Simulation summary

| Crystal | Theory | Remark | Result | measured |
|---|---|---|---|---|
| O-terminated diamond(001) contacted by LaTe | r2SCAN with HSE06 band edges | this method failed its lab check | φ_Bn 3.06 eV; φ_Bp 2.24 eV | - |
| YVO4(100) (zircon structure)/Ca(111) interface | r2SCAN+rVV10 | - | interfacial spacing d 1.01 Å | - |
| junction between β-Ga0.75Al1.25O3 and β-Al1.25In0.25Ga0.5O3 on a (010) β-Al1.25In0.25Ga0.5O3 substrate | a dielectric-dependent hybrid + spin-orbit coupling | this method failed a lab check: barrier for holes | VBO (β-Ga0.75Al1.25O3 − β-Al1.25In0.25Ga0.5O3) 0.073 eV | - |
| crystalline ZrN–a-HfSiO4 interface, with 2 O/nm² at the interface | r2SCAN with HSE06 band edges | a learned potential made the glass; doubtful | φ_Bp 4.298 eV | - |
| α-FeSi2 on Si(111) | r2SCAN with HSE06 band edges | this method failed its lab check | φ_Bn 0.68 eV; φ_Bp 0.43 eV | FeSi2 on Si: Schottky barrier for electrons = 0.84 eV ((111) face, 298 K, n-type Si, tetragonal alpha-FeSi2, probably inhomogeneous contact, ideality 1.3-1.5, current-voltage) |
| TaB2 on GaN(0001) | r2SCAN with HSE06 band edges | this method failed its lab check | φ_Bn 1.60 eV; φ_Bp 1.56 eV | - |
| junction between β-AlGa0.75In0.25O3 and β-Ga1.75In0.25O3 on a (001) β-Ga2O3 substrate | a dielectric-dependent hybrid + spin-orbit coupling | this method failed a lab check: barrier for holes | VBO (β-AlGa0.75In0.25O3 − β-Ga1.75In0.25O3) -0.143 eV | - |
| P4/mbm Mo3B2(100) on P3121 BaZnO2(01-12) | r2SCAN+rVV10 | - | shortest interfacial contact distance 1.94 Å; interface dipole 0.98 eV | - |